2H-TaS2 [P63/mmc] by r2SCAN+rVV10 => lowest optical phonon at the zone centre (negative if imaginary) 25.27 cm⁻¹
AlBN2 [P3m1], biaxially strained by -3% in the (0001) plane, cell otherwise fixed by WC => energy relative to the unstrained cell 30.51 meV/atom, mean in-plane stress, positive in tension -21.23 GPa
ZrPtSe4 [P21/m] by DFT (LDA) => formation energy -0.85 eV/atom
FePtPdNi [Cmmm], +0.75% isotropic strain within the (001) plane by DFT-PBE => calculated band gap 0.00 eV